DFT results

compound; space group; case; functional; remark; result
Ir2HgGa; Pm-3m, #221; -; DFT-PBEsol; -; electronic density of states near the Fermi level (within about 0.4 eV) 0.447 states/eV per atom
Hf5SSe5Te4; P3m1, #156; -; rev-vdW-DF2; -; electronic density of states near the Fermi level (within about 0.4 eV) 0.258 states/eV per atom
TiNbO4; C2/m, #12; -; DFT-HSE06; doubtful: the average over energy may be far from the value at the Fermi level itself, and can even change the other way; electronic density of states near the Fermi level (within about 0.4 eV) 0.230 states/eV per atom
Cd2NF; Fd-3m; on the lattice of Ca2NF; DFT-HSE06; -; electronic density of states near the Fermi level (within about 0.4 eV) 0.208 states/eV per atom
TiCoSi; Pnma, #62; -2% uniaxial deformation along [100]; vdW-DF3-opt2; -; electronic density of states near the Fermi level (within about 0.4 eV) 0.772 states/eV per atom
Cr3MnSe8; R-3m, #166; -4.5% (0001) biaxial strain; r²SCAN-L; -; "electronic density of states near the Fermi level (within about 0.4 eV) 0.486 states/eV per atom; spin polarisation near the Fermi level 66.55 %; maximum local spin moment 2.972 Bohr magnetons"
InNbF5; Imma, #74; -; DFT-r2SCAN; -; electronic density of states near the Fermi level (within about 0.4 eV) 0.447 states/eV per atom
silver gallium ditelluride; Amm2, #38; -2.4% uniaxial deformation along [010], cell otherwise fixed; DFT-r2SCAN; -; "electronic density of states near the Fermi level (within about 0.4 eV) 0.229 states/eV per atom; strain-induced change in total energy 3.410 meV atom⁻¹; σ (uniaxial, tension positive) -1.482 GPa"
Fe2Rh8Zn2SnPb3; I4/mmm, #139; +1.6% uniaxial deformation along [001]; DFT-PBEsol; -; "electronic density of states near the Fermi level (within about 0.4 eV) 0.680 states/eV per atom; spin polarisation near the Fermi level -53.04 %; maximum local spin moment 3.160 Bohr magnetons; strain-induced change in total energy 1.296 meV atom⁻¹; σ (uniaxial, tension positive) 1.756 GPa"
VSeTe; P-3m1, #164; -; TASK; -; "electronic density of states near the Fermi level (within about 0.4 eV) 0.252 states/eV per atom; spin polarisation near the Fermi level 36.55 %; maximum local spin moment 1.557 Bohr magnetons"
Co3Zn2B2; Cmmm, #65; ↑↓↑↓ spin stacking of (100) planes; HISS; doubtful: the cell isn't fully relaxed; "electronic density of states near the Fermi level (within about 0.4 eV) 0.186 states/eV per atom; maximum local spin moment 1.813 Bohr magnetons; energy difference ΔE relative to the calculation started from ferromagnetic (FM) order 37.46 meV per Co atom"
cuprous hexafluoroantimonate; R-3, #148; -; vdW-DF2; -; "electronic density of states near the Fermi level (within about 0.4 eV) 0.329 states/eV per atom; spin polarisation near the Fermi level -24.95 %; maximum local spin moment 0.134 Bohr magnetons"
La4ZnCdAs8; I-42m, #121; +0.5% uniaxial deformation along [100]; DFT-r2SCAN; -; "electronic density of states near the Fermi level (within about 0.4 eV) 0.232 states/eV per atom; strain-induced change in total energy 0.244 meV atom⁻¹; σ (uniaxial, tension positive) 0.612 GPa"
Pb5Si4C3; Pm; -; DFT (LDA); -; electronic density of states near the Fermi level (within about 0.4 eV) 0.285 states/eV per atom
CaCu4SbAs; Cmmm, #65; P = 3 GPa; PBEsol+SOC; -; electronic density of states near the Fermi level (within about 0.4 eV) 0.249 states/eV per atom
Mn6Fe3Co2Ni; Cm, #8; +1.5% (001) biaxial strain; r²SCAN+rVV10; -; electronic density of states near the Fermi level (within about 0.4 eV) 1.300 states/eV per atom
ordered Ti0.8Zr0.2Se2; P-3m1, #164; -; optPBE-vdW; -; electronic density of states near the Fermi level (within about 0.4 eV) 0.375 states/eV per atom
magnesium manganese(III) oxide; R3m, #160; -; SCAN+rVV10; not the ground state; "electronic density of states near the Fermi level (within about 0.4 eV) 0.238 states/eV per atom; spin polarisation near the Fermi level 99.64 %; maximum local spin moment 4.370 Bohr magnetons"
Mo3VS8; P-6m2; +1.5% biaxial strain in the (0001) plane, other dimensions held; DFT-PBEsol; -; "electronic density of states near the Fermi level (within about 0.4 eV) 0.171 states/eV per atom; spin polarisation near the Fermi level -18.50 %; maximum local spin moment 0.635 Bohr magnetons"
Mg2ZrTaN4; P2/m, #10; -; HSEsol+SOC; -; electronic density of states near the Fermi level (within about 0.4 eV) 0.171 states/eV per atom
Sc6MnTeSe; P-62m; -; DFT-PBEsol; -; "electronic density of states near the Fermi level (within about 0.4 eV) 0.917 states/eV per atom; spin polarisation near the Fermi level 3.30 %; maximum local spin moment 0.483 Bohr magnetons"
MnCo2Ni9; P4/mmm, #123; -; DFT-PBEsol; -; "electronic density of states near the Fermi level (within about 0.4 eV) 1.252 states/eV per atom; spin polarisation near the Fermi level -54.56 %; maximum local spin moment 3.157 Bohr magnetons"
Ba3Li3CdAu4; Cm, #8; cell parameters taken from Ba3Mg3CdAu4; WC; -; electronic density of states near the Fermi level (within about 0.4 eV) 0.511 states/eV per atom
GePb8C3; P3m1, #156; +0.5% (0001) biaxial strain; r²SCAN+rVV10; -; "electronic density of states near the Fermi level (within about 0.4 eV) 0.403 states/eV per atom; strain-induced change in total energy 0.232 meV atom⁻¹; half-trace of the in-plane stress tensor (compression negative) 0.523 GPa"